| Compound | System | Functional | Remark | Charge-state transition level (0/2-) under the CBM [eV] | Charge-state transition level (0/2-) referenced to the VBM [eV] |
|---|---|---|---|---|---|
| interstitial O in a-InGaZnO₄ cooled at a rate of 3 K ps⁻¹ | at a site where it rests at charge 0 as a peroxide ion, with O bonded to Ga at 2.04 Å, Zn at 2.13 Å, In at 2.27 Å, and O bonded to In at 2.16 Å, In at 2.20 Å | HISS | a learned potential made the glass; not checked against measurements, and a related check on crystals missed; one site in one model; includes a lasting rearrangement of the glass | 1.14 | 2.26 |